| Crystal | Case | Method | Remark | Result |
|---|---|---|---|---|
| amorphous SiO2 with 4.1 OH per nm² | reaction O-H* + LaCp3 → O-La(C5H5)2* + CpH (LaCp3 = tris(cyclopentadienyl)lanthanum) at a full inhibitor layer of (dimethylamino)trimethylsilane (bound by SiMe3(NMe2) + H* → SiC3H9* + C2H7N; 2.8 per nm²), less one molecule per cell,, 1.45 nm² cell | HSE06-D3(BJ)//r2SCAN+rVV10 | not checked against measurements; one patch of a glass that a learned potential made; the slab has a lower form | transition-state energy (relative to the separated reactants) -0.21 eV; activation barrier (from the adsorbed state) 0.82 eV; shift of the transition-state energy by the inhibitor (inhibited less uninhibited surface, each at its best site) 0.60 eV; reaction energy (from the separated reactants to the adsorbed products) -0.68 eV; reaction energy (from the separated reactants to the separated products) -0.47 eV |
| bare TiN(100) | reaction Mo(cht)(CO)3 → C10H7MoO3* + H* (by C-H scission, on the surface's metal atoms; Mo(cht)(CO)3 = tricarbonyl(cycloheptatriene)molybdenum) at a full inhibitor layer of ethanol (bound by EtOH → C2H5O* + ½ H2; 6.7 per nm²), less one molecule per cell,, 1.78 nm² cell | r2SCAN+rVV10 | not checked against measurements | transition-state energy (relative to the separated reactants) 1.77 eV; activation barrier (from the adsorbed state) 2.44 eV; shift of the transition-state energy by the inhibitor (inhibited less uninhibited surface, each at its best site) 2.48 eV |
| amorphous HfO2 with 6.7 OH per nm² | reaction O-H* + GaMe3 → O-GaMe2* + CH4 (GaMe3 = trimethylgallium) at a full inhibitor layer of aniline (bound by aniline + OH* → C6H6N* + H2O; 4.2 per nm²), 1.19 nm² cell | optB88-vdW//r2SCAN+rVV10 | not checked against measurements; one patch of a glass that a learned potential made | transition-state energy (relative to the separated reactants) 0.79 eV; activation barrier (from the adsorbed state) 1.43 eV; shift of the transition-state energy by the inhibitor (inhibited less uninhibited surface, each at its best site) 1.30 eV; reaction energy (from the separated reactants to the adsorbed products) -1.16 eV; reaction energy (from the separated reactants to the separated products) -0.97 eV |
| bare Cu(111) | reaction HfCp(NMe2)3 → C11H22HfN3* + H* (by C-H scission; HfCp(NMe2)3 = (cyclopentadienyl)tris(dimethylamido)hafnium) at a full inhibitor layer of isopropanol (bound by iPrOH → C3H7O* + ½ H2; 3.4 per nm²), 1.48 nm² cell | rev-vdW-DF2//r2SCAN+rVV10 | not checked against measurements; the inhibitors move aside, over an unknown barrier | transition-state energy (relative to the separated reactants) 0.70 eV; activation barrier (from the adsorbed state) 1.28 eV; shift of the transition-state energy by the inhibitor (inhibited less uninhibited surface, each at its best site) 1.04 eV |
| bare (0001) face of ruthenium | reaction Si(OH)(OtBu)3 → C12H27O4Si* + H* (by O-H scission; Si(OH)(OtBu)3 = tris(tert-butoxy)(hydroxy)silane) at a full inhibitor layer of (dimethylamino)trimethylsilane (bound by SiMe3(NMe2) → SiC5H14N* + ½ H2; 1.9 per nm²), less one molecule per cell,, simulation cell cross-section 1.57 nm² | r2SCAN+rVV10 | not checked against measurements; an unconfirmed saddle | transition-state energy (relative to the separated reactants) -0.85 eV; activation barrier (from the adsorbed state) 0.31 eV; shift of the transition-state energy by the inhibitor (inhibited less uninhibited surface, each at its best site) 0.47 eV |
| bare (110) face of tungsten | reaction [C6H5N]H* + Hf(NEtMe)4 → [C6H5N]Hf(NEtMe)3* + HNEtMe (Hf(NEtMe)4 = tetrakis(ethylmethylamido)hafnium) at a full inhibitor layer of aniline (bound by aniline → C6H6N* + ½ H2; 2.7 per nm²), simulation cell cross-section 1.48 nm² | rev-vdW-DF2//r2SCAN+rVV10 | not checked against measurements | transition-state energy (relative to the separated reactants) -0.01 eV; activation barrier (from the adsorbed state) 0.87 eV; reaction energy (from the separated reactants to the adsorbed products) -0.13 eV; reaction energy (from the separated reactants to the separated products) -0.23 eV |